DFT results

Q: What does vdW-DF-cx give for Ti4Mn3Ir (space group Pmmm, no. 47)?
A: The density of electronic states g(E) within roughly 0.4 eV on either side of the Fermi level is 0.845 states/eV per atom, the spin polarisation in the vicinity of the Fermi level is -24.60 % and the largest local magnetic moment (spin contribution) is 0.521 μB.